DFT results

According to HSE06-D3(BJ)//r²SCAN+rVV10, the reaction Ru(tmm)(CO)3 → Ru(tmm)(CO)2* + CO (Ru(tmm)(CO)3 = tricarbonyl(trimethylenemethane)ruthenium) at a full inhibitor layer of (dimethylamino)trimethylsilane (bound by SiMe3(NMe2) + H* → SiC3H9* + C2H7N; 2.5 per nm²) on amorphous HfO2 surface with an OH density of 6.7 nm⁻² (in-plane cell area 1.19 nm²) (remark: not checked against measurements; one patch of a glass that a learned potential made) has a reaction energy from the separated reactants to the adsorbed products of 1.67 eV.
According to rev-vdW-DF2, the reaction Ta(CH3)3Cl* → Ta(CH3)3* + Cl* on Si-terminated TaSi2(10-12) (remark: this method puts whole depositions too far uphill; the surface itself rearranges) has a ΔE of reaction with adsorbates at infinite separation of -0.64 eV.